DFT results

Compound, Space group, Case, observed, Theory, Calculated Eg [eV]
GaSiSnY, P4/mmm, -, -, PBEsol, 0.00
CH4N2Se, P-421m, -, -, r2SCAN+D3(BJ), 3.67
CS2, P42/mnm, at a pressure of 1.5 GPa, -, LDA, 1.87
PbSe3SnZn, P3m1, -, -, B3LYP, 1.66
KHfS2, R-3m, -, -, HSE12s, 0.00
CdHLiSe, R-3m, lattice parameters set to LiZnSeH values, -, TASK, 3.00
HfO4V, I-4m2, lattice parameters set to HfSnO4 values, -, PBEsol, 0.00
AlCeMg3Ni, Cmcm, -, -, optB88-vdW+SOC, 0.00
O3SiZn, Amm2, -, -, HSE06, 4.84
AlAs2Sb, P3m1, -, -, TASK, 0.33
Mo5Ni2Ru3, Cm, at a pressure of 10 GPa, -, BEEF-vdW, 0.00
CdFe2O4, Imma, -, CdFe2O4 (Fd-3m): band gap 2.3 eV (n-type electrode), HSE06, 2.59
Sc6SeTe8, P3m1, -, -, rev-vdW-DF2, 0.29
AgAl2Cu2Ni3, Pmmm, -, -, HSE06, 0.00
In2Ta3, R-3m, at a pressure of 2 GPa, -, HSE06, 0.00
CdHg2S2Se, Cmc21, at a pressure of 4.5 GPa, -, B3LYP, 1.26